Calculated properties

[scalar-relativistic r²SCAN] an isolated pair of neutral Cu and Se atoms, lowest electronic state found, positive if the Se end is positive: dipole moment (0.25 Å apart) = 3.38 D, dipole moment (0.3 Å apart) = 2.95 D, dipole moment (0.35 Å apart) = 0.71 D, dipole moment (0.4 Å apart) = 0.95 D, dipole moment (0.45 Å apart) = 2.90 D, dipole moment (0.5 Å apart) = 2.91 D
[ωB97M-V without VV10//ωB97X-D3(BJ)] gaseous Co(CO)2(NO)(NH3), name: amminedicarbonyl(nitrosyl)cobalt (remark: spin-contaminated): dipole moment = 5.41 D
[ωB97M-V without VV10//ωB97X-D3(BJ)] gaseous TaO2H, name: hydridodioxotantalum: dipole moment = 6.31 D
[PBE0-D3(BJ)] gaseous TaCl3(NH2)2: dipole moment = 2.58 D, HOMO energy = -8.11 eV, calculated HOMO-LUMO gap = 5.13 eV, zero-point energy = 144.5 kJ/mol, standard entropy at 298 K = 412 J/(mol K), harmonic wavenumber of the strongest infrared band = 514 cm-1
[rev-vdW-DF2] gaseous Al2(C5H9O2)2(C4H9)4 (C5H9O2 has SMILES [O-]CC1CCCO1, C4H9 has SMILES [CH2-]C(C)C), from the crystal with space group P-1, 1 formula unit per primitive cell: dipole moment = 0.00 D, mean Al-O bond length = 2.017 Å, mean Al-C bond length = 1.995 Å
[scalar-relativistic r²SCAN] isolated neutral Zr–Te atom pair, lowest electronic state located, positive if the negative end points away from Te: dipole moment (2.4 Å apart) = -5.19 D
[scalar-relativistic r²SCAN] isolated neutral V–Cd atom pair, lowest electronic state located, positive if the negative end points away from Cd: dipole moment (1.2 Å apart) = -4.73 D, dipole moment (1.3 Å apart) = -2.05 D, dipole moment (1.4 Å apart) = -1.85 D, dipole moment (1.5 Å apart) = -1.77 D, dipole moment (1.6 Å apart) = -1.69 D, dipole moment (1.8 Å apart) = -1.29 D
[scalar-relativistic r²SCAN] an isolated pair of neutral Sr and Ba atoms, lowest electronic state found, positive if the Ba end is positive: dipole moment (0.8 Å apart) = 0.93 D, dipole moment (0.9 Å apart) = 1.62 D, dipole moment (1 Å apart) = 2.53 D, dipole moment (1.1 Å apart) = 2.74 D, dipole moment (1.2 Å apart) = 1.51 D, dipole moment (1.3 Å apart) = -0.19 D
[PBE0-D3(BJ)] gaseous GeMe3(CF3): dipole moment = 3.06 D, HOMO energy = -8.55 eV, calculated HOMO-LUMO gap = 8.19 eV, zero-point energy = 325.7 kJ/mol, standard entropy at 298 K = 436 J/(mol K), harmonic wavenumber of the strongest infrared band = 1111 cm-1
[scalar-relativistic r²SCAN] isolated neutral Ti–Ir atom pair, lowest electronic state located, positive if the negative end points away from Ir: dipole moment (0.3 Å apart) = -0.04 D, dipole moment (0.35 Å apart) = 2.12 D, dipole moment (0.4 Å apart) = -0.01 D, dipole moment (0.45 Å apart) = -1.86 D, dipole moment (0.5 Å apart) = -1.82 D, dipole moment (0.6 Å apart) = -1.01 D
[ωB97X-D3(BJ)] gaseous AlF2: dipole moment = 1.82 D
[scalar-relativistic r²SCAN] isolated neutral Be–Hg atom pair, lowest electronic state located, positive if the negative end points away from Hg: dipole moment (1.6 Å apart) = 1.37 D, dipole moment (1.8 Å apart) = 1.16 D, dipole moment (2 Å apart) = 0.97 D, dipole moment (2.2 Å apart) = 0.80 D, dipole moment (2.4 Å apart) = 0.63 D, dipole moment (2.6 Å apart) = 0.48 D
[PBE0-D3(BJ)] gaseous ZrCp2(NEtMe)2: dipole moment = 0.44 D, HOMO energy = -5.29 eV, calculated HOMO-LUMO gap = 4.78 eV, zero-point energy = 1024.2 kJ/mol, standard entropy at 298 K = 615 J/(mol K), harmonic wavenumber of the strongest infrared band = 813 cm-1
[PBE0-D3(BJ)] gaseous RhCp(CO)(SMe2): dipole moment = 2.86 D, HOMO energy = -5.13 eV, calculated HOMO-LUMO gap = 4.48 eV, zero-point energy = 447.4 kJ/mol, standard entropy at 298 K = 468 J/(mol K), harmonic wavenumber of the strongest infrared band = 2038 cm-1
[ωB97M-V without VV10//ωB97X-D3(BJ)] gaseous GeI3, name: triiodogermyl radical: dipole moment = 0.57 D
[scalar-relativistic r²SCAN] isolated neutral Li–Ca atom pair, lowest electronic state located, positive if the negative end points away from Ca: dipole moment (2.2 Å apart) = -0.06 D, dipole moment (2.4 Å apart) = -0.09 D, dipole moment (2.6 Å apart) = -0.77 D, dipole moment (2.8 Å apart) = -0.85 D, dipole moment (3 Å apart) = -0.89 D